formula	case	method	remark	Zr(attacked)–O(leaving) distance [Å]	r(Zr_attacked–N_molecule) [Å]	internuclear distance r from the transferred H to the N of the attacking molecule [Å]	internuclear distance r from the migrating H to the leaving-group O [Å]
vitreous ZrO$_2$	reaction Zr-O + NH3 → Zr-NH2 + H-O of one molecule with one Zr-O bond, pre-reaction complex at one 2.03 Å bond chosen for its low TS energy, attacked Zr coordinated by 7 O, leaving O by 3 Zr at 106° and 110° to that bond	r²SCAN+rVV10	a learned potential made the glass; other bonds change too	2.06	3.16	1.03	1.83